{"compound": "HgGaSTe", "space_group": "P-3m1", "method": "r²SCAN+D3(BJ)", "remark": "without LO-TO splitting", "ω_max(Γ) [1/cm]": 352}
{"compound": "Mo₂W₂Nb₃", "space_group": "R3̄m, #166", "method": "HSE06 hybrid DFT", "theoretical bandgap [eV]": 0.00}
{"compound": "HfAg5", "space_group": "P4/mmm", "method": "PBEsol+SOC", "electronic density of states near the Fermi level (within about 0.2 eV) [states/eV per atom]": 0.539}
{"compound": "1T-TiTe2", "space_group": "P-3m1", "system": "+1% uniaxial strain along [1-100]", "method": "rVV10", "minimum optical phonon frequency ω_min at the Γ point (imaginary modes negative) [1/cm]": 95.04}
{"compound": "TiW₂Ta", "space_group": "Pm, #6", "method": "r²SCAN+SOC", "electronic density of states near the Fermi level (within about 0.2 eV) [states/eV per atom]": 0.976, "average electron speed at the Fermi level [10⁵ m/s]": 3.942}
{"compound": "CdCu₂GeS₂Te₂", "space_group": "Fmm2, #42", "method": "HSE06 hybrid DFT", "atomic volume [A^3/atom]": 24.3}
{"compound": "Gd₆TeO₁₂", "space_group": "R3̄, #148", "method": "PBEsol+SOC", "direction-averaged hole mass mh (harmonic mean) [m₀]": 2.049, "highest spin magnetic moment among all atomic sites [Bohr magnetons]": 6.733, "maximum on-site orbital magnetic moment (absolute value) [Bohr magnetons]": 0.016}
{"compound": "BeCs₄Sb₂", "space_group": "R3̄m, #166", "method": "r2SCAN meta-GGA", "atomic volume [A^3/atom]": 50.9}
{"compound": "TaCs₂OF₅", "space_group": "I4mm, #107", "method": "MACE-MPA-0 (machine-learned potential)", "bulk elastic modulus [GPa]": 12}
{"compound": "CaSr₂SbBrCl₂", "space_group": "P4/mmm, #123", "method": "PBEsol+D3", "Debye temperature from elastic constants [K]": 243.0}
{"compound": "In₃SbTe₂", "space_group": "Immm, #71", "system": "at 2 GPa", "method": "r2SCAN meta-GGA", "maximum first-shell In–neighbour separation r_max [angstrom]": 3.098, "volume change [%]": -3.610}
{"compound": "SrLuAgSe3", "space_group": "Cmcm", "system": "on the lattice of SrLaAgSe3", "method": "r²SCAN+D3(BJ)-ATM", "theoretical Eg (direct) [eV]": 2.114}
{"compound": "Zn₄AgInLa₆", "space_group": "I4/mmm, #139", "method": "r²SCAN+SOC", "electronic density of states near the Fermi level (within about 0.4 eV) [states/eV per atom]": 0.909}
{"compound": "ZnGa₂Ni₃", "space_group": "P3̄m1, #164", "method": "HSE06 hybrid DFT", "atomic volume [A^3/atom]": 11.9}
{"compound": "Sc3CuAl3Ge2", "space_group": "P-62m", "method": "r2SCAN meta-GGA", "D_calc [g cm⁻³]": 4.561, "mean NN distance [angstrom]": 2.615, "lattice constant a [angstrom]": 6.732, "cell parameter along the c axis [angstrom]": 3.939, "mean Cu-site bond distance (CN = 9) [angstrom]": 2.594}
{"compound": "AlAuZr", "space_group": "Amm2, #38", "method": "r²SCAN+D3(BJ)", "atomic volume [A^3/atom]": 18.2}
{"compound": "AgLaSb", "space_group": "P6̄m2, #187", "method": "DFT (PBEsol)", "formation energy per atom [eV per atom]": -0.75}
{"compound": "Zn₄Cd₃Se₇", "space_group": "R3m, #160", "system": "-1% (0001) biaxial strain", "method": "r2SCAN meta-GGA", "theoretical Eg (direct) [eV]": 1.182}
{"compound": "Ga5AlP4Sb2", "space_group": "Pmm2", "method": "r2SCAN meta-GGA", "formation energy per atom [eV per atom]": -0.40}
{"compound": "Al₂Ni₅La", "space_group": "I4/mmm, #139", "method": "optB88-vdW", "remark": "doubtful: it includes the strain energy of another functional's geometry", "formation energy per atom [eV per atom]": -0.40}
{"compound": "CuAu-ordered AlGaAs₂", "space_group": "P4̄m2, #115", "method": "HSE06 hybrid DFT", "theoretical Eg (direct) [eV]": 1.952}
{"compound": "CoRhRu₂", "space_group": "P2/m, #10", "method": "r2SCAN meta-GGA", "remark": "doubtful: the average over energy may be far from the value at the Fermi level itself, and can even change the other way", "electronic density of states near the Fermi level (within about 0.2 eV) [states/eV per atom]": 1.124}
{"compound": "NiPdGe", "space_group": "P4/nmm, #129", "system": "-1% uniaxial deformation along [001]", "method": "rMS-RPBEl", "electronic density of states near the Fermi level (within about 0.2 eV) [states/eV per atom]": 0.161, "energy relative to the unstrained structure [meV atom⁻¹]": 0.759, "uniaxial normal stress (compression negative) [GPa]": -2.111}
{"compound": "rock salt BaTe", "system": "-1.5% (110) biaxial strain", "method": "DFT (PBEsol)", "energy relative to the unstrained structure [meV atom⁻¹]": 3.842, "average in-plane stress (σxx + σyy)/2 (tensile > 0) [GPa]": -0.954}